Computed values

trigonal AuAlO2 (P3m1) | PBE+D3(BJ) | average vF 1.334 10⁵ m/s
L12 PdCu3 (Pm-3m), -2% biaxial strain in the (001) plane | WC+SOC (remark: doubtful) | average vF 7.025 10⁵ m/s
trigonal MoSSe (P3m1), lattice fixed to that of HfSSe | rev-vdW-DF2 | average vF 1.639 10⁵ m/s
cubic LaIn3 (Pm-3m) | r²SCAN (remark: doubtful) | average vF 6.189 10⁵ m/s
hexagonal InS (P6_3mc) | WC | average vF 4.201 10⁵ m/s
L12 CuNi3, under 2 GPa | r²SCAN | average vF 3.547 10⁵ m/s | largest on-site spin moment 0.610 μ_B
B2 NiAl (Pm-3m), lattice fixed to that of RuAl | GGA-PBE (remark: doubtful) | average vF 6.394 10⁵ m/s
hexagonal SiGe (P6_3/mmc) | GGA-PBE | average vF 11.75 10⁵ m/s | relative energy E_rel (reference: Imm2 structure) 328.1 meV per atom
hexagonal HfN (P6_3/mmc) | GGA-PBEsol (remark: doubtful) | average vF 5.022 10⁵ m/s
rhombohedral BaHfC2 (R3m) | GGA-PBE | average vF 1.919 10⁵ m/s
L12 TiPd3 (Pm-3m) | r2SCAN+rVV10 | average vF 2.717 10⁵ m/s
CoSe (P63/mmc), -2.4% uniaxial strain along [0001] | GGA-PBE (remark: doubtful) | average vF 3.353 10⁵ m/s